We ran PET-OMat-S (machine-learned potential) on monoclinic Ba₃Al₂GeSi (C2/c) and found that its energy of formation is -0.41 eV/atom.
When trigonal TaPt₂S₂Se₄ (P3m1) (uniaxial strain ε = +2% along [112̄0]) is calculated with MS-B86bl, the density of states within about 0.2 eV of the Fermi level is 0.255 states/eV per atom.
We ran r2SCAN+D3(BJ) on trigonal ScAl₂B₅N₈ (P3m1) and found that its density is 2.568 g/cm³, its mean distance to the nearest neighbour is 1.627 Å, its lattice constant a is 2.706 Å, its lattice constant c is 27.02 Å and its mean distance from the Sc site to its 3 nearest neighbours is 1.886 Å.
We ran TM on rhombohedral Ba₂LaBiO₆ (R3̄) and found that its mean electron mass is 0.53 m_e.